Simulation summary

When the reaction H* + H* → H2(g) (recombinative desorption) at two neighbouring top atoms (N-H and N-H) on H-covered InN(000-1) surface (three out of four top-layer atoms carry H, 1.30 nm² simulation cell) is calculated with rev-vdW-DF2//r²SCAN+rVV10 (remark: r2SCAN+rVV10 missed its lab check on barriers; a spin crossing wasn't calculated; its electronic state is in doubt), the reverse barrier (from the adsorbed products) is 0.17 eV.